Calculated properties

Crystal, Space group, Method, Remark, Energy relative to the R-3m structure [meV/atom]
BSe, Fmm2, HSE06, doubtful: it includes the strain energy of another functional's geometry, 15.16
AgAlO2, I-42d, LDA (VWN), doubtful: it includes the strain energy of another functional's geometry, 179.7
AuAlS2, Ibam, HSE06+D3(BJ), doubtful: it includes the strain energy of another functional's geometry, 81.45
MgHfN2, Pnma, PBEsol, -, 69.67
Ba2STe, P4/mmm, r2SCAN, -, 59.54
Mg2SSe, P-4m2, PBEsol, -, 58.96
InS, F-43m, LDA, doubtful: it includes the strain energy of another functional's geometry, 317.5